rhombohedral Cu5AgCo in R3m
functional: EAM (force field)
volume per atom: 13 Å^3/atom

hexagonal SnMn3 in P63/mmc
functional: LDA
net magnetization: 1.1 μ_B/atom

hexagonal SnRhHf in P-62c, neutral Rh-site vacancy (VRh) (9-fold site), 36-atom supercell
functional: HSE06
density of states within about 0.4 eV of the Fermi energy: 0.268 states/eV per atom

tetragonal SnAg3La4 in I4/mmm, Bi at the Sn position (BiSn), sublattice concentration 1/4
functional: r2SCAN
substitution energy: -0.2 eV